Computed values

According to TASK, a V_O + NH complex near the a-HfO₂/a-In₂O₃ interface (1.0 Å deep in a-HfO₂, measured from interface 1) (remark: one site in one model; the passivant doesn't stay bonded at the defect; its depth differs with its charge; the same calculation in HSE06 missed its lab check) has a thermodynamic charge-state transition energy (+4/+3) measured from the valence band top of amorphous In₂O₃ of 0.90 eV and a thermodynamic charge-state transition energy (+3/+1) measured from the valence band top of amorphous In₂O₃ of 0.81 eV.

At the r2SCAN+rVV10 level, a surface N atom (bonded to H and Si, and to Hf of the adsorbate; accepting an H bond from N, donating an H bond to N; 0.1 Å above the adsorbate-free surface's top heavy atom) beside the adsorbed product of the step N-H* + Hf(MeCp)2Me(OMe) → N-Hf(MeCp)2(OMe)* + CH4 on (0001) face of beta-Si₃N₄ bearing 6.0 NH₂ and 6.0 NH species per square nanometre (surface coverage 0.67 nm⁻²) (remark: the product may have lower forms) shows a r(N-H) of 1.03 Å, a r(N-Si) of 1.72 Å, a N–Hf(ads) bond length of 2.08 Å, an acceptor···H separation in the H bond accepted from N–H of 2.36 Å and a H···acceptor distance of the hydrogen bond donated to N of 2.06 Å.

According to r2SCAN+rVV10, a free-standing (010) slab of monoclinic (P21/c) Hf₀.₅Zr₀.₅O₂ with 4 cation layers (clean surfaces, Hf and Zr occupying alternate lattice planes) (remark: not checked against measurements; the film left that phase as it relaxed, and what it became depends on the search) has a mean d(M–O_2c) at the surface of 1.98 Å, an average Bader charge on surface O atoms bonded to 2 cations of -1.24 e, a mean d(M–O_4c) at the surface of 2.23 Å and an average Bader charge on surface O atoms bonded to 4 cations of -1.37 e.

According to r2SCAN with HSE06 band edges, tin substituting for aluminum (Sn_Al) in ordered Ga₀.₁₂₅Al₀.₈₇₅N (space group Cm) (ordered alloy, Wyckoff 4b, NN: 4 N, d_avg = 1.89 Å, growth limit of lowest defect formation energy, Δμ(Sn) = 0 eV, Δμ(Al) = -2.23 eV vs. elements) (remark: not checked against measurements) has a defect formation energy at the valence band maximum (q = +1) of -0.69 eV, a defect formation energy at the valence band maximum (q = -1) of 8.26 eV, a defect formation energy at the valence band maximum (q = -2) of 14.05 eV and a defect formation energy E^f for a mid-gap Fermi level of 1.92 eV.